First-principles data

Q: What does r²SCAN with HSE06 band edges give for Sr_{Ag} in AgAuO₂ in #14?
A: The (1+/0) CTL above the VBM is 1.73 eV and the (1+/0) CTL below the CBM is 0.08 eV.

Q: What does r²SCAN+rVV10 give for a dilute Cu impurity in orthorhombic palladium diselenide in #61 (remark: it replaces Pd)?
A: The enthalpy of solution at saturation is 0.29 eV, the volume change is -1.8 Å³ per solute atom and the magnetic moment of the solute atom is 0.2 μB.

Task: estimate the r²SCAN+rVV10 with HSE06 band edges result for interstitial Se in Bi2Se2S in R3m (in the growth that favours it most) (remark: further charges may be stable).
Answer: defect formation energy at the valence band maximum (q = -2) 3.33 eV

Task: estimate the r2SCAN result for the (010) surface of Mg3ZnO4 in Cmmm (ending in Mg2O2 over MgZnO2, from the bulk band edges).
Answer: valence band maximum below the vacuum level 5.2 eV

Task: estimate the r2SCAN result for Va_{Pd}⁰ in palladosilicide (palladium silicide) (3f site (0.39, 0, 0), under Pd-rich conditions).
Answer: E_f (unrelaxed) 1.72 eV and net moment change 0.0 μB

Task: estimate the r²SCAN+U result for the rhombohedral lanthanum ferrite(112̄0) surface (2 O termination above O).
Answer: local magnetic moment of the topmost Fe atoms 3.78 μB

Q: What does r2SCAN give for the (001) surface of MgNiIr in Imma (ending in 2 Ni over Mg and, on the other side, ending in Mg over 2 Ir)?
A: The surface energy averaged over both terminations is 1.82 J/m² and the isotropic part of the mean tensile surface stress is 2.2 N/m.

Task: estimate the HSE06 result for the La₂ZnO₄(111) surface in #12 (Zn termination above O, from the bulk band edges).
Answer: electron affinity χ 1.2 eV